[HSE06 on r²SCAN geometries] InGaZnO4 (amorphous, low density, 5.53 g/cm³), O atom (bonded to 2 In and 1 Zn; 3.04 Å from the defect) at interstitial H (charge -1; as H on metal; nearest metals Zn at 1.7 Å, In at 1.9 Å, Zn at 3.0 Å, Ga at 3.3 Å and Ga at 3.5 Å) (remark: such values missed their lab check; a learned potential made the glass; usually not the lowest form at this charge): C_Q (e²qQ/h) of ¹⁷O = 4.03 MHz